Computed values

We ran DFT (PBE) on WTa2 in P-3m1 (on the lattice of WMo2) and found that its electronic density of states near the Fermi level (within about 0.2 eV) is 0.867 states/eV per atom.

When ScZnInO4 in R3m (+1.5% biaxial strain in the (11-20) plane) is calculated with MACE-MPA-0 (machine-learned potential), the mean atomic volume is 13 Å³ per atom.

We ran PET-OMAD-S (machine-learned potential) on alpha-GeTe in R3m and found that its formation energy from the elements is -0.1 eV atom⁻¹. Experimentally, GeTe (R3m) has a formation enthalpy of -33.4 kJ/mol (298 K).

When Cr<sub>2</sub>SeTe in P4mm is calculated with DFT-LDA, the magnetization M is 0.1 Bohr magnetons per atom.